With PBEsol on HSE06 geometries, we obtain for interstitial H next to interstitial N in 4H-SiC (P63mc) (4H polytype, charge +1, spin 1/2, about Cs symmetry, nucleus: Si with 1 N at 1.77 Å and 3 C at 1.82 to 1.88 Å, 1.77 Å from the atom with the most spin) a net spin on the atom (in its Voronoi cell) of 0.009 electrons.
With RPBE, we obtain for the asymmetric 90.0° tilt grain boundary about [110], (-1 1 0)/(0 0 -1) in bcc Mo (remark: not checked against measurements) a grain boundary energy of 1.6 J/m².
Calculations on Al (Fm-3m) (compressive loading in the [110] direction, uniaxial stress state) with r²SCAN (remark: past the first instability in r2SCAN) yield a strain energy (at 14% compressive strain) of 220.5 meV/atom, a strain energy (at 16% compressive strain) of 317.9 meV/atom, a strain energy (at 18% compressive strain) of 443.4 meV/atom, a strain energy (at 20% compressive strain) of 602.7 meV/atom, a strain energy (at 22% compressive strain) of 802.4 meV/atom and a strain energy (at 24% compressive strain) of 1050.3 meV/atom.
Calculations on HfNi4As2 (P4_2/mnm) (r2SCAN-optimized geometry) with r²SCAN with spin–orbit coupling + Boltzmann transport with a constant mean free path (remark: not checked against measurements) yield a transverse orbital magnetoresistance Δρ/ρ (averaged over three axes, with field times mean free path at 100 T nm) of 2.4 %, a transverse orbital magnetoresistance Δρ/ρ (averaged over three axes, with field times mean free path at 1000 T nm) of 58 %, a longitudinal orbital magnetoresistance Δρ/ρ (averaged over three axes, with field times mean free path at 100 T nm) of 0.70 % and a longitudinal orbital magnetoresistance Δρ/ρ (averaged over three axes, with field times mean free path at 1000 T nm) of 12 %.
With detailed balance with unit sticking on optB88-vdW//rev-vdW-DF2, we obtain for HCl adspecies on the Si-terminated (011) surface of PtSi (cell axes b < a < c) (remark: the same calculation in rev-vdW-DF2 missed its lab check on binding energies) a log10 of the desorption rate constant in s⁻¹ (200 °C) of 11.3, a log10 of the desorption rate constant in s⁻¹ (300 °C) of 11.7 and a log10 of the desorption rate constant in s⁻¹ (400 °C) of 12.0.
Calculations on one CH4 molecule in OSG network (SiCOH) of composition Si22C22O33H66 with as many CH3 groups as silicon atoms (transition-state structure in one cell's limiting constriction, whose centre lies 1.79 Å from the nearest atom of the undistorted network, shortest contact 2.25 Å from guest H to host O) with r²SCAN+rVV10 (remark: the glass is a bond-switching model; one of the path's saddles is unconfirmed, so the barrier may be too low; a lower path may be missing) yield a harmonic wavenumber of the guest with the glass held still (7th highest mode) of 1330 cm-1, a harmonic wavenumber of the guest with the glass held still (8th highest mode) of 1320 cm-1, a harmonic wavenumber of the guest with the glass held still (9th highest mode) of 1310 cm-1, a harmonic wavenumber of the guest with the glass held still (10th highest mode) of 310 cm-1, a harmonic wavenumber of the guest with the glass held still (11th highest mode) of 260 cm-1 and a harmonic wavenumber of the guest with the glass held still (12th highest mode) of 230 cm-1.
With transition-state theory on optB88-vdW//r²SCAN+rVV10, we obtain for the reaction O-H* + Ru(EtCp)2 → O-Ru(EtCp)* + EtCpH (Ru(EtCp)2 = bis(ethylcyclopentadienyl)ruthenium) at a full inhibitor layer of aniline (bound by aniline + OH* → C6H6N* + H2O; 4.5 per nm²), less one molecule per cell, on amorphous Al2O3 with 7.2 OH per nm² (1.11 nm² cell, gas at 10 Pa) (remark: not checked against measurements; a surface atom is drawn up, over an unknown barrier; crowded by its periodic images; from a constrained structure, not a true saddle; one patch of a glass that a learned potential made; the slab has a lower form; with estimated vibrations) a log10 of the rate constant of the reaction from the adsorbed state in s⁻¹ (250 °C) of -30.4.
Calculations on the reaction Rh(CH2CHCHCH2)(Cp)* + O* → Rh(Cp)* + CH2CHCHCH2O* on Rh(111) with harmonic transition-state theory on rev-vdW-DF2 (remark: this method missed its lab check on barriers; DFT didn't follow the whole path) yield a log10 of the forward rate constant in s⁻¹ (200 °C, per site at unit coverages) of -9.6, a log10 of the forward rate constant in s⁻¹ (300 °C, per site at unit coverages) of -5.8, a log10 of the forward rate constant in s⁻¹ (400 °C, per site at unit coverages) of -3.1 and a log10 of the backward rate constant in s⁻¹ (300 °C, per site at unit coverages) of -4.9.
Calculations on the reaction [C4H9S]* + Hf(OtBu)4 → OtBu* + [C4H9S]Hf(OtBu)3 (Hf(OtBu)4 = tetrakis(tert-butoxo)hafnium) at a full inhibitor layer of butanethiol (bound by BuSH + OH* → C4H9S* + H2O; 3.3 per nm²) on a-HfO2 (6.7 OH/nm²) (lateral cell area: 1.19 nm²) with rev-vdW-DF2//r²SCAN+rVV10 (remark: not checked against measurements; from a constrained structure, not a true saddle; one patch of a glass that a learned potential made) yield a transition-state energy (relative to the separated reactants) of 1.18 eV.
Calculations on the aqueous cleavage of the Ge-H bond of GeH(SiH3)F-H (a cluster model of SiGe) by HF2⁻ (3 further explicit waters, etchant at 1 mol/L, associative path) with ωB97M-V/SMD//B3LYP-D4 (remark: this method missed its lab check; ωB97M-V's barriers for Ge and SiGe are far above those from measured etch rates) yield a gas-phase electronic part of the Gibbs energy barrier at 25 °C of 16.3 kJ/mol, a continuum solvation part of the Gibbs energy barrier at 25 °C of 49.5 kJ/mol, a zero-point part of the Gibbs energy barrier at 25 °C of 2.2 kJ/mol, a thermal enthalpy part of the Gibbs energy barrier at 25 °C of 2.1 kJ/mol and an entropic (-TΔS) part of the Gibbs energy barrier at 25 °C of 46.8 kJ/mol.
Calculations on rutile TiO2–HfO2 with (110) superlattice ordering (alternating 2 and 2 cation planes, relaxed to zero stress, space group P-1, ideal rutile axes with a ≤ b, single-domain response at constant strain and 0 K) with r²SCAN+rVV10 with PBEsol's Born charges and ε∞ (remark: this method missed its lab check; undoped rutile TiO2 comes out much too soft) yield a permittivity between fields of ±1 MV/cm (normal to the layers) of 40.4, a polarization induced by 1 MV/cm (normal to the layers) of 3.48 μC/cm² and an energy density stored at 1 MV/cm (normal to the layers) of 1.73 J/cm³.
Calculations on an excess Pb atom dissolved in porous OSG (SiCOH) at two methyl groups per three Si (charge state 0, ground-state site in each structural model, averaged over models) with r²SCAN (remark: this method missed its lab check; the glass is a bond-switching model) yield a distance from Pb to its nearest atom of 1.86 Å.
With r²SCAN ΔSCF on r²SCAN+rVV10 geometries, we obtain for a surface Ni atom (bonded to 6 Al and 4 Ni, and to C and S of the adsorbate; 0.1 Å below the adsorbate-free surface's top heavy atom) beside intact adsorbed COS on bare NiAl(110) (coverage 1.08 per nm²) (remark: its lab check passed, but had no case like this; at best metastable, as a reacted form is lower) a core-level Ni 2p3/2 binding energy (from the Fermi level, calibrated to one measured line) of 852.58 eV, a core-level Ni 2p3/2 binding-energy shift (relative to the substrate's own line) of -0.29 eV, an initial-state part of the Ni 2p3/2 shift (relative to the substrate's own line) of -0.23 eV and a final-state (screening) part of the Ni 2p3/2 shift (relative to the substrate's own line) of -0.06 eV.
With PBEsol on HSE06 geometries, we obtain for a Ni_Zn center in ZnO (charge +1, spin 3/2, about C3v symmetry, nucleus: Zn with 4 O at 1.95 to 2.03 Å, 3.25 Å from the atom with the most spin, mean of 6 alike) a quadrupole coupling eQVzz/h of ⁶⁷Zn of 11.0 MHz and a net spin on the atom (in its Voronoi cell) of 0.010 electrons.
With r²SCAN+rVV10, we obtain for ZrO2:Ga,Nb (12.5 and 12.5 cat%, respectively) in the monoclinic P21/c phase (cell and ions relaxed to zero stress, single Zr24Ga4Nb4O64 SQS cell) a mean Born effective charge of Ga of 3.65 e, a mean Born effective charge of Zr of 5.33 e, a mean Born effective charge of Nb of 6.20 e and a mean Born effective charge of O of -2.61 e.
With r²SCAN, we obtain for a single Ba impurity in carbon-doped silicon oxide (SiCOH) with 25% CH2 bridging (charge state q = +2, electron chemical potential at midgap, average over the cells' most stable sites) (remark: not checked against measurements; the glass is a bond-switching model) a solution energy (against bulk Ba) of -1.25 eV and a solution energy (against a free Ba atom) of -3.26 eV.
With r²SCAN+rVV10//rev-vdW-DF2, we obtain for *Mo(NH)Br2 + *H → *Mo(NH)Br + *HBr over Mo/N-terminated β-phase Mo2N(001) (remark: the same calculation in rev-vdW-DF2 missed its lab check; close to its periodic image, so may depend on the cell's size; probably too high; no saddle, and the path may rise further) an energy of the proposed path's top above the separately adsorbed reactants of 2.33 eV.
With r²SCAN+rVV10, we obtain for the La2O3 (0001) facet (hexagonal phase, hydroxylated with OH, rearranged) with Br in place of OH at an areal density of 0.8 nm⁻² (lateral cell area of 1.20 nm²) (remark: from a provisional projection) a mean ICOHP of the intact back bonds to O before the modification (surface La bonded to 1 Br of the added atoms) of -3.16 eV and a mean ICOHP of the intact back bonds to O after the modification (surface La bonded to 1 Br of the added atoms) of -3.28 eV.
Calculations on the reaction OH* + BuSH → SBu* + H2O (BuSH = butanethiol) on β-Si3N4(0001) with mixed OH/NH termination (6.0 and 6.0 groups per nm², respectively) (1.50 nm² supercell, gas pressure 10 Pa) with transition-state theory on r²SCAN+rVV10 (remark: not checked against measurements; the slab has a lower form) yield a Arrhenius activation energy of desorption of the gaseous product (250 °C) of 0.40 eV, a log10 of the prefactor of desorption of the gaseous product in s⁻¹ (250 °C) of 16.1 and a log10 of the rate constant of desorption of the gaseous product in s⁻¹ (250 °C) of 12.2.
Calculations on a Ga atom (bonded to 4 O; 3.30 Å from the defect) at an O vacancy (charge +2; the missing O was bonded to 3 In and 1 Ga; nearest metals In at 2.1 Å, Ga at 2.3 Å, In at 2.5 Å, In at 3.0 Å and Ga at 3.3 Å) in amorphous InGaZnO4 (a-InGaZnO4) with HSE06 on r²SCAN geometries (remark: such values missed their lab check; a learned potential made the glass; includes a lasting rearrangement of the glass) yield a quadrupole coupling C_Q of ⁷¹Ga of 25.1 MHz.
Calculations on Si on In's site in bixbyite In2O3 (Ia-3) (S6-symmetric In site, charge +1, no free-carrier scattering, 1e20 defects/cm³) with r²SCAN + T-matrix and Boltzmann transport (remark: this method missed its lab check on dopants that give free carriers; the defect's scattering is probably a little low) yield a lattice thermal conductivity at 300 K (with only the defect's force-constant change) of 12.7 W/(m K).
With r²SCAN on HSE06 geometries, we obtain for F on O's site next to interstitial H in alpha-quartz SiO2 (P3221) (charge -1, spin 1/2, about C1 symmetry, nucleus: Si with 1 H at 1.63 Å, 3 O at 1.67 to 1.71 Å, 1 F at 1.68 Å and 1 Si at 2.58 Å, 2.58 Å from the atom with the most spin) (remark: this charge is never the stable one) a net spin on the atom (in its Voronoi cell) of 0.108 electrons.
Calculations on the removal of one surface atom as Ru(g) on Ru(0001) surface carrying 7.9 adsorbed nitrogen atoms per nm², with no termination before adsorption (lateral cell area of 0.76 nm²) with r²SCAN+rVV10 (remark: not checked against measurements; an upper bound) yield a removal energy (at the easiest site found, with any ligands taken from the surface) of 8.70 eV.
Calculations on Si adlayer on the Ni(111) surface (simulation cell of 0.85 nm² in the surface plane) with rev-vdW-DF2 yield a work function (1.2 per nm²) of 5.20 eV, a mean Bader charge per adsorbate (1.2 per nm²) of 0.53 e, a work function (11.8 per nm²) of 4.88 eV, a mean Bader charge per adsorbate (11.8 per nm²) of 0.22 e, a work function (13.0 per nm²) of 4.89 eV and a mean Bader charge per adsorbate (13.0 per nm²) of 0.23 e.